Q: What does HISS give for O interstitial near the amorphous Hf0.5Zr0.5O2/amorphous SiO2 interface (4.0 Å into amorphous Hf0.5Zr0.5O2 from interface 1, bonded to 3 Hf + 1 O at charge +2 and to 1 Hf + 1 Si at charge -2) (remark: one site in one model; a metastable level in HSE06; includes a wider rearrangement of the stack; the defect moves or rebonds away from this site; not converged with the cell's size; the same calculation in HSE06 missed its lab check)?
A: The ε(+2/+1) − E_VBM, a-Hf0.5Zr0.5O2 is 1.09 eV.